Pb3Sn (space group P6_3/mmc, #194)
functional: linear response in PBEsol
electron-phonon coupling λ: 1.31

Ni5Zn3 (space group Cmmm)
functional: r²SCAN
theoretical band gap: 0.00 eV

InS (space group I4/mcm, #140)
functional: r²SCAN
theoretical least direct gap: 0.43 eV
experimental value: InS (β, orthorhombic): smallest direct gap = 2.58 eV

MgNi3O4 (space group P4/mmm, #123)
functional: r²SCAN+U
formation energy: -1.69 eV per atom

Tb3Cu3Sb4 (space group I-43d, #220)
functional: r²SCAN
volume: 21.9 Å³ per atom

Nb6IrSi(211) slab (space group Pm-3, #200)
functional: r²SCAN
work function: 3.98 eV

GaSi4As (space group P6_3mc, #186)
functional: HSE
least vertical distance from the electrons' band to the next, near its edge, in HSE06, up to 5 eV: 0.03 eV
limited density-of-states mass of the electrons in HSE06: 1.57 mₑ

CaTh3C6 (space group R3c, #161)
functional: r²SCAN
density: 8.39 g/cm³
energy above competing phases: 103 meV/atom
cohesive energy: 6.83 eV/atom
states at Fermi level: 0.49 per eV per atom

FeCoB (space group P4/mbm, #127)
functional: r²SCAN
magnetic moment: 1.24 μB per atom

Cu5ZnTi4Ta4O24 (space group P222, #16)
functional: r²SCAN+U
magnetic moment: 0.03 μB per atom

Mn3Te (space group Cmcm, #63)
functional: r²SCAN
volume: 18.3 Å³ per atom

Li3MgHf12N16(110) slab (space group C2/m, #12)
functional: r²SCAN
surface energy: 1.77 J/m²

AgCuZnAlSe4 (space group I-4, #82)
functional: r²SCAN+rVV10
magnetic moment: 0.00 μB per atom

Ti3Sn7O20 (space group Cmmm, #65)
functional: r²SCAN
electronic permittivity by r2SCAN: 4.80

YSi3O (space group P-3m1)
functional: r²SCAN+rVV10
bulk modulus: 103 GPa

TiIrPt6BeSi (space group I4mm, #107)
functional: r²SCAN
formation energy: -0.75 eV per atom